We ran LDA on Sn substituting for Bi (site 1 of 2) in Sc4AsSbBi2 (space group P2/m) (1 in 8) and found that its DOS near EF (about ±0.4 eV) is 0.299 states/eV per atom.

When the neutral point defect In_{Ca} in Ca2Cu3InGa4 (space group P-4m2, tetragonal) (30-atom cell) is calculated with r2SCAN, the DOS near EF (about ±0.4 eV) is 0.385 states/eV per atom.

When Mo3ReS4Se4 (space group Pmm2, orthorhombic) is calculated with r2SCAN+rVV10, the DOS near EF (about ±0.4 eV) is 0.224 states/eV per atom.

When the neutral point defect O_{i} in K2TaSnO6 (space group Fm-3m, cubic) (30-atom cell) is calculated with PBEsol (remark: doubtful: the average over energy may be far from the value at the Fermi level itself, and can even change the other way), the DOS near EF (about ±0.4 eV) is 0.528 states/eV per atom.

When Hg substituting for Ga in Sc6Ga2N (space group Fm-3m) (1 in 8) is calculated with LDA, the DOS near EF (about ±0.4 eV) is 0.833 states/eV per atom.

We ran HSE06 on the neutral point defect V_{Y} (next to 2 Bi, 1 Si and 3 Te) in Y8SiBi3Te4 (space group R-3m, rhombohedral) (32-atom cell) and found that its DOS near EF (about ±0.4 eV) is 0.229 states/eV per atom.

We ran HSE06 on Zn substituting for Ge (4-fold site) in La2AgCu4Ge3 (space group P-4m2) (1 in 12) and found that its DOS near EF (about ±0.4 eV) is 0.301 states/eV per atom.

We ran rSCAN on WAlO4 (space group I41/a) and found that its DOS near EF (about ±0.4 eV) is 0.452 states/eV per atom.

When the point defect Zr_{Hf} in Hf3Ti3GeSi2 (space group P31m, trigonal) (1 in 9) is calculated with r2SCAN, the DOS near EF (about ±0.4 eV) is 0.595 states/eV per atom.

We ran r2SCAN+rVV10 on Co8Ge (space group I4/mmm, tetragonal) and found that its DOS near EF (about ±0.4 eV) is 0.772 states/eV per atom, its spin polarisation of the electronic states near the Fermi level is -63.27 % and its largest local spin magnetic moment μ_spin is 1.869 μB.

We ran r2SCAN+SOC on Pd5Au2Zn2 (space group C2/m, monoclinic) and found that its DOS near EF (about ±0.4 eV) is 0.467 states/eV per atom.

We ran vdW-DF on the point defect Co_{Si} (site 2 of 2) in Pd2Si (space group P31m, trigonal) (1 in 9) and found that its DOS near EF (about ±0.4 eV) is 0.382 states/eV per atom, its spin polarisation of the electronic states near the Fermi level is -23.51 %, its total spin moment per cell is 2.698 μB and its largest local spin magnetic moment μ_spin is 1.921 μB.

We ran optB88-vdW on a neutral Ir-on-Au antisite in V6IrAu (space group Pm-3) (32-atom cell) and found that its DOS near EF (about ±0.4 eV) is 1.062 states/eV per atom.

When the neutral point defect Bi_{Fe} in Ba3Fe2BiO9 (space group P-3m1, trigonal) (30-atom cell) is calculated with r2SCAN, the DOS near EF (about ±0.4 eV) is 0.076 states/eV per atom, the spin polarisation of the electronic states near the Fermi level is 10.83 %, the total spin moment per cell is 13 μB and the largest local spin magnetic moment μ_spin is 3.916 μB.

When the point defect Cd_{Mo} in cubic perovskite BaMoO3 (1 in 8) is calculated with EV93, the DOS near EF (about ±0.4 eV) is 0.380 states/eV per atom.

When Sr4TaTi3O12 (space group Im-3m, cubic) is calculated with BEEF-vdW, the DOS near EF (about ±0.4 eV) is 0.178 states/eV per atom.

We ran LDA on the neutral point defect B_{i} in Rh2Pd (space group P-3m1, trigonal) (27-atom cell) and found that its DOS near EF (about ±0.4 eV) is 1.486 states/eV per atom.

When the neutral point defect V_{Cu} in Hf2TiCu4Si4 (space group C2/m, monoclinic) (33-atom cell) is calculated with r2SCAN, the DOS near EF (about ±0.4 eV) is 0.406 states/eV per atom.

When the neutral point defect Sb_{As} in Sb3AsTe3 (space group C2/m, monoclinic) (42-atom cell) is calculated with TM, the DOS near EF (about ±0.4 eV) is 0.193 states/eV per atom.

We ran r2SCAN+D3(BJ)-ATM on Zr3V2Ge3 (space group P63/mcm, hexagonal) and found that its DOS near EF (about ±0.4 eV) is 0.586 states/eV per atom.

When the neutral point defect V_{Rh} in Mg2Rh2Si (space group P4/mbm, tetragonal) (40-atom cell) is calculated with MS2, the DOS near EF (about ±0.4 eV) is 0.374 states/eV per atom.

We ran PBEsol on Ti5Pd2NiSi8 (space group Pm, monoclinic) and found that its DOS near EF (about ±0.4 eV) is 0.464 states/eV per atom.

When ZrNi12 (space group I4/mmm) is calculated with HISS, the DOS near EF (about ±0.4 eV) is 0.255 states/eV per atom, the spin polarisation of the electronic states near the Fermi level is 3.47 % and the largest local spin magnetic moment μ_spin is 0.914 μB.

We ran r2SCAN on AgAu3Cu2Ga4 (space group Amm2) and found that its DOS near EF (about ±0.4 eV) is 0.290 states/eV per atom and its mixing enthalpy with respect to I4mm Ag2CuGa2 and I4mm Au2CuGa2 is -4.526 meV per atom.

When In3Ga2Te5 (space group C2/m, monoclinic) is calculated with r2SCAN, the DOS near EF (about ±0.4 eV) is 0.400 states/eV per atom.

When HfNb2Pd15Si3 (space group Cmmm, orthorhombic) is calculated with r2SCAN, the DOS near EF (about ±0.4 eV) is 0.592 states/eV per atom and the mixing enthalpy with respect to P4/mmm NbPd5Si and P4/mmm HfPd5Si is 1.511 meV per atom.

We ran HSE06 on Ti4Nb4Mo7Pb (space group Cmmm, orthorhombic) (middle pair) and found that its DOS near EF (about ±0.4 eV) is 0.764 states/eV per atom.

When Ca substituting for Sr in SrPt2Si (space group P3212) (1 in 9) is calculated with r2SCAN, the DOS near EF (about ±0.4 eV) is 0.359 states/eV per atom.

When the point defect In_{Ge} in Ta6AlGe (space group Pm-3, cubic) (1 in 4) is calculated with TM, the DOS near EF (about ±0.4 eV) is 1.045 states/eV per atom.

We ran HSE06 on Nb2CSi (space group P63/mmc, hexagonal) and found that its DOS near EF (about ±0.4 eV) is 0.286 states/eV per atom.

We ran SG4 on La5Ga2Sn (space group I4/mcm, tetragonal) and found that its DOS near EF (about ±0.4 eV) is 1.192 states/eV per atom.

When the neutral point defect V_{Ag} (site 4 of 5) in Ag12Zn3Ga (space group P4/mmm, tetragonal) (32-atom cell) is calculated with optPBE-vdW, the DOS near EF (about ±0.4 eV) is 0.283 states/eV per atom.